Calculated properties

Within r2SCAN+rVV10, EtOH adsorbed on bare monoclinic HfO2(001) (coverage 0.95 per nm², intact) (remark: the surface is metastable, as it has a lower form; at best metastable, as a reacted form is lower in r2SCAN+rVV10) is found to have a length of the shortest adsorbate-to-surface O-Hf bond of 2.32 Å, a shortest hydrogen bond (O-H···O), adsorbate H to acceptor of 1.74 Å, a largest change in C-O bond length on adsorption of 0.043 Å, a largest change in O-H bond length on adsorption of 0.041 Å and a largest change in C-H bond length on adsorption of -0.012 Å.